Calculated properties

With GGA-PBEsol, we obtain for Co4 Fe1 Zr1 [F-43m, cubic] a theoretical energy band gap of 0.0 eV. Calculations on tin at the silicon position (site 1 of 2) in Hf2 Ni1 Si3 [Fmmm, orthorhombic] (1 in 18) with HSE yield a substitutional energy of 2.3 eV.